DFT results

Task: estimate the r2SCANh result for I₆PtSe₂ in No. 2.
Answer: calculated smallest direct gap 0.807 eV

Q: What does DFT (r2SCAN) give for AuGaLaSr in No. 216 (on the lattice of CaLaAuGa)?
A: The lowest optical phonon at the zone centre (negative if imaginary) is 67.35 cm⁻¹.

Q: What does hybrid DFT (HSE06) give for GaMn in No. 63 (+3.6% shear strain between [100] and [010])?
A: The calculated band gap is 0.00 eV.

Task: estimate the SCAN result for HSY in No. 187.
Answer: formation energy -1.81 eV per atom

Q: What does DFT (r2SCAN) give for CdCu₄Sc in No. 216?
A: The lowest optical phonon at the zone centre (negative if imaginary) is 115.2 cm⁻¹.

Task: estimate the DFT-PBEsol result for Ir₇Ta in No. 225.
Answer: volume 14.4 Å³ per atom

Q: What does PET-OMat-S (machine-learned potential) give for GaSbTi₆ in No. 200?
A: The formation energy is -0.33 eV per atom.

Task: estimate the GFN1-xTB (tight binding) result for Al₄NP₃ in No. 38 (+0.75% biaxial strain in the (001) plane).
Answer: volume 19.5 Å³ per atom

Q: What does DFT-PBEsol give for Al5P3Sb2 in R3m?
A: The formation energy is -0.32 eV per atom.

Q: What does DFT-PBEsol give for AlAs₂Ga in No. 160?
A: The volume is 22.8 Å³ per atom.

Q: What does LAK give for C₄GePb₂Si₂Sn in No. 1 (remark: doubtful: it includes the strain energy of another functional's geometry)?
A: The energy of mixing from GeSi4C4Sn and GePb4C4Sn in the I-4 structure is 49.79 meV/atom.

Task: estimate the HISS result for LiRbS₂Zn in No. 15 (+4.5% biaxial strain in the (100) plane, other dimensions held).
Answer: calculated smallest direct gap 3.848 eV

Q: What does DFT-PBEsol give for Pt₅Rh in No. 65 (+3% biaxial strain in the (010) plane, other dimensions held) (remark: without LO-TO splitting)?
A: The highest zone-center phonon frequency is 172 cm⁻¹.

Task: estimate the DFT (r2SCAN) result for Sc2PAs in R-3m (remark: without LO-TO splitting).
Answer: highest zone-center phonon frequency 308 cm⁻¹

Q: What does DFT (r2SCAN) give for B₂Ga₂InSb₅ in No. 160?
A: The volume is 25.6 Å³ per atom.

Q: What does PET-MAD-S 1.6 (machine-learned potential) give for B4PAsSb2 in Pmm2 (remark: without LO-TO splitting)?
A: The highest zone-center phonon frequency is 733 cm⁻¹.